| Crystal | Symmetry | System | Method | Remark | Result |
|---|---|---|---|---|---|
| GeSe<sub>2</sub> (germanium(IV) selenide) | I-42d | +2.4% biaxial strain in the (001) plane | DFT-HSE06 | - | ε<sub>⊥</sub> (normal to the (001) plane) -2.365 % |
| Ba<sub>2</sub>HfZrF<sub>12</sub> | C222 | +1% biaxial strain in the (100) plane | DFT-PBEsol | doubtful | direction-averaged hole mass m<sub>h</sub> (harmonic mean) 1.765 m_0 |